Simulation summary

Hf2TiN3 (hafnium titanium nitride) [#164], (10-10) surface, film thickness 8.1 Å by DFT (PBEsol) => surface energy 3.0 J/m2
C15 HfW2 [#227] by DFT (PBEsol) => density of states within about 0.4 eV of the Fermi level 0.446 states/eV per atom
TiSn2S6 [C2/m], sheet, 1 layer by AM05 => electron effective mass 0.77 m_e
Pb2SnSe3 (lead tin selenide) [#164], neutral vacant lead site, 24-atom supercell by DFT (r2SCAN) => mean outward shift of the defect site's first shell of neighbours 0.175 Å, largest shift of a host atom 0.262 Å
α-PbO2-type SnO2 [Pbcn], (100) surface, 7.1 Å film by DFT (PBEsol) => ionization potential 8.0 eV [measured: SnO2 (P42/mnm): ionisation energy 8.6 eV]
HfTiGe2Si2 [#22] by revTPSS => density of states within about 0.4 eV of the Fermi level 0.338 states/eV per atom
Tl2O (thallium oxide), neutral vacant oxygen site in a sheet, 36-atom supercell by DFT-LDA => work function 4.1 eV
ilmenite CdSnO3, neutral vacant tin site, 30-atom cell, μ_i = μ_i(pure element) by DFT-LDA (remark: doubtful: it includes the strain energy of another functional's geometry) => formation energy 11.4 eV
Al2NP (11-20) surface [#160], film thickness 6.9 Å by hybrid DFT (HSE06) => electron affinity 3.5 eV
Al3InP2Sb2 (010) surface [#8], film thickness 4.2 Å by DFT (PBE) => calculated band gap 1.7 eV
K2PtC2 (potassium platinum carbide) [#164], cobalt on the platinum site, on 1 of 6 sublattice sites by DFT (r2SCAN) => net spin moment of the cell 1.027 μB, largest spin moment on one atom 1.524 μB
YScNb2O8 (yttrium scandium niobium oxide) [#3] by hybrid DFT (HSE06) => calculated band gap 5.2 eV
beta-Si3N4 (0001) surface, film thickness 4.4 Å by r2SCAN+D3(BJ) => ionization potential 6.0 eV
Y2C electride (11-20) surface [#166], film thickness 5.4 Å by DFT (r2SCAN) => density of states within about 0.2 eV of the Fermi level 0.976 states/eV per atom
Al2S3 (aluminum sulfide) [#167], neutral antisite sulfur on the aluminum sublattice, 30-atom supercell by revPBE => net spin moment of the cell 1 μB, largest spin moment on one atom 0.350 μB
Ag-Cu-Al compound Ag2CuAl [#8] by DFT (PBEsol) => density of states within about 0.2 eV of the Fermi level 0.266 states/eV per atom, mean Fermi velocity 10.38 10⁵ m/s